crystal	symmetry	case	theory	remark	result
monoclinic MnNbVSe₄(201̄) slab	Cm, no. 8	top layer Se, then Se and V	r²SCAN	-	WF 5.0 eV
RbLaW2O8	C2/m	O vacancy, site 4i at 0.49 0 0.65	r²SCAN with HSE06 band edges	-	photoluminescence linewidth at 300 K for recombination of a valence-band hole with the defect in charge state +1 0.68 eV
FeTi2O5	Cmcm	(001) surface, ending in FeO over O, from the bulk band edges	HSE	-	ionization energy 4.2 eV
Y0.25Mg0.75B2	P6/mmm	random alloy	r²SCAN	-	atomic volume 10 Å³ per atom
monoclinic K₄(H₂P₂O₇)₂·H₂O	C2/c, no. 15	H self-interstitial (Hᵢ)	DD-RSH-CAM	-	(-/+) transition level above the valence band 6.70 eV; (-/+) transition level below the conduction band 3.74 eV
Sr3IrO6	R-3	(11-20) surface, ending in SrO (out of SrO2) over SrO2, 2 O, 2 Ir, 2 O, SrO2, SrO2 and 2 Sr, from the bulk band edges	r²SCAN	-	electron affinity (EA) 3.3 eV
bulk 2H-tungsten(IV) sulfide	-	interstitial Cu (Cuᵢ) diffusion, q=+1	HSE	this method missed its lab check	diffusion barrier in the (0 0 1) plane 0.38 eV
Mn3VTe8	R-3m	-	r²SCAN+rVV10	-	total DOS at the Fermi energy calculated with SOC 0.40 per eV per atom
monoclinic iron orthotantalate(010) slab	P2/c, no. 13	top layer 2 O, then Fe	r²SCAN+U	-	E_surf 0.9 J m⁻²
Zr3N4	Pnma	interstitial Li, in equilibrium with the phases into which the crystal would decompose	r²SCAN with HSE06 band edges	-	charge-state +1 formation energy (EF at the VB maximum) 0.35 eV; charge-state 0 formation energy (EF at the VB maximum) 2.33 eV
hexagonal gallium monosulfide	P6̄m2, no. 187	Br dopant on a S site (Br_S), 2i, frac. coords. 2/3 1/3 0.15, growth conditions minimizing the defect's E_form	r²SCAN+rVV10 with HSE06 band edges	-	charge-state +1 formation energy (EF at the VB maximum) -0.14 eV; charge-state 0 formation energy (EF at the VB maximum) 1.53 eV; charge-state -1 formation energy (EF at the VB maximum) 3.38 eV
tetragonal CoPt₄(001) slab	I4/mmm, no. 139	top layer Pt, then Pt and Co	r²SCAN	-	mean of the two principal surface stresses (tension positive) 3.6 N/m
monoclinic HfO2	P21/c	Ca on Hf's site next to Si on Hf's site	PBE0	some electrons of Ca_Hf–Si_Hf(-4) may be the host's own; Ca_Hf–Si_Hf(-4) may not be converged; some electrons of Si_Hf(-2) may be the host's own	association energy (> 0 is attractive) for (Ca_Hf–Si_Hf)⁴⁻ from Ca_Hf²⁻ + Si_Hf²⁻ -0.36 eV
β-gallium sesquiselenide	-	Se self-interstitial (Seᵢ)	r²SCAN with HSE06 band edges	further charges may be stable	zero-phonon line for electron capture in charge state +1 1.57 eV; Franck–Condon shift for electron capture at charge +1 0.59 eV; mean phonon energy of the q → q − 1 electron-capture transition with q = +1 16 meV; lower bound on the HR factor for electron capture at charge +1 36.6; classical electron capture barrier ΔEb (initial charge +1) 0.41 eV; emission maximum assuming radiative electron capture by a center of charge +1 0.98 eV
tetragonal AgAl₅Se₈(101) slab	P4̄2m, no. 111	top layer Se, then Se and 2 Al, from the bulk band edges	r²SCAN+rVV10	-	electron affinity (EA) 4.0 eV
cubic HfTi₇N₈	Fm3̄m, no. 225	neutral N monovacancy (V_N), 8c site (0.25, 0.25, 0.25), under N-rich conditions	r²SCAN	-	energy of formation with atoms fixed at their unrelaxed positions 3.20 eV; Δμ_tot 0.0 Bohr magnetons
triclinic Cu₆As₄S₉	P1, no. 1	Ge dopant on an As site (Ge_As), 1a (0.26, 0.75, 1.0), allowed μi giving the lowest defect ΔHf	r²SCAN with HSE06 band edges	-	E_form (EF at midgap) 0.22 eV
sinoite (disilicon dinitride oxide)	-	N-F pair (N_O–F_O)	HSE	F_O–N_O(-2) has rearranged away from the named sites	(2-/0) transition level above the valence band 4.43 eV; (2-/0) transition level below the conduction band 2.18 eV
rhombohedral TlCd(NO₂)₃	R3, no. 146	O monovacancy (V_O), 9b position, fractional coordinates 0.11, 0.38, 0.43	r²SCAN with HSE06 band edges	-	number of unpaired electrons in the +2 charge state 0.00; number of unpaired electrons in the +1 charge state 1; number of unpaired electrons in the 0 charge state 2; number of unpaired electrons in the -1 charge state 1
α-zirconium(II) iodide	-	Zr monovacancy (V_Zr), Wyckoff position 2e at (0.69, 0.25, 0.0)	r²SCAN+rVV10 with HSE06 band edges	further charges may be stable	number of unpaired electrons in the 0 charge state 2; number of unpaired electrons in the -1 charge state 1
In2TeS4	I4/m	(100) surface, ending in 2 S over In2Te, from the bulk band edges	HSE	-	ionization energy 6.8 eV
rhombohedral Ba₂Mg(BO₃)₂	R3̄m, no. 166	Be dopant on a B site (Be_B)	r²SCAN with HSE06 band edges	further charges may be stable	number of unpaired electrons in the 0 charge state 1; number of unpaired electrons in the -1 charge state 0.00
orthorhombic Sr₂Sn	Pnma, no. 62	C dopant on a Sn site (C_Sn)	DD-RSH-CAM	further charges may be stable	(0/2+) transition level above the valence band 0.02 eV; (0/2+) transition level below the conduction band 0.53 eV
MgHf3N4	Pm-3m	-	r²SCAN	-	closest Hf–N contact distance 2.24 Å; closest Mg–N contact distance 2.24 Å
hexagonal zinc metatitanate	-	O monovacancy (V_O)	r²SCAN with HSE06 band edges	further charges may be stable	zero-phonon energy for hole capture at a centre of charge 0 3.24 eV; Franck-Condon shift dFC for capture of a hole by a center of charge 0 1.23 eV; mean energy of the phonons coupled to hole capture by a centre of charge 0 42 meV; Huang–Rhys factor (lower bound) for hole capture in the 0 charge state 29.3; classical hole capture barrier (q = 0) 0.81 eV; peak emission energy Eem for hole capture at charge 0 (if radiative) 2.01 eV
orthorhombic Hg₂CdS₃(100) slab	Cmc2₁, no. 36	top layer HgS, then CdS	r²SCAN+rVV10	-	theoretical surface bandgap Eg 0.41 eV
elemental silicon	-	Se-Sb pair (Se_Si–Sb_Si)	HSE	-	association energy (> 0 is attractive) for Fermi energy at the valence band edge -0.79 eV; association energy (> 0 is attractive) for Fermi energy at mid-gap 0.30 eV; association energy (> 0 is attractive) for Fermi energy at the conduction band edge 0.75 eV; association energy (> 0 is attractive) for neutral pair from neutral constituents 0.75 eV
CuIn2PS2	I-4m2	Cu on In's site	r²SCAN with HSE06 band edges	further charges may be stable	(2-/-) double acceptor level above the valence band 0.34 eV; (2-/-) double acceptor level below the conduction band 0.63 eV
monoclinic Sc₃Co₂Si₄(010) slab	C2/m, no. 12	top layer Sc₃Co₂Si₄, then Sc₃Co₂Si₄	r²SCAN	-	change in distance of the outermost Co atoms from the slab midplane on relaxation -0.13 Å; change in distance of the outermost Si atoms from the slab midplane on relaxation 0.08 Å
L12 Ni₃Pt	Pm3̄m, no. 221	dilute Hf dopant	r²SCAN	it replaces Ni	heat of solution ΔH_sol at the solubility limit 1.76 eV; solute relaxation volume 9.3 Å³ per solute atom; impurity magnetic moment -0.1 Bohr magnetons
aluminium nitride	-	vacancy-Zr pair (V_Al–Zr_Al)	HSE	v_Al can rearrange into a lower defect	association energy (> 0 is attractive) for (Zr_Al–V_Al)²⁺ from Zr_Al⁺ + V_Al⁺ -0.53 eV; association energy (> 0 is attractive) for (Zr_Al–V_Al)⁺ from Zr_Al⁺ + V_Al⁰ 0.40 eV; association energy (> 0 is attractive) for (Zr_Al–V_Al)⁰ from Zr_Al⁺ + V_Al⁻ 1.40 eV; association energy (> 0 is attractive) for (Zr_Al–V_Al)⁻ from Zr_Al⁺ + V_Al²⁻ 1.80 eV; association energy (> 0 is attractive) for (Zr_Al–V_Al)²⁻ from Zr_Al⁺ + V_Al³⁻ 2.23 eV
Pb3Bi2S6	C2/m	(010) surface, ending in Pb3Bi2S6 over Pb3Bi2S6, from the bulk band edges	r²SCAN+rVV10	-	ionization energy 5.0 eV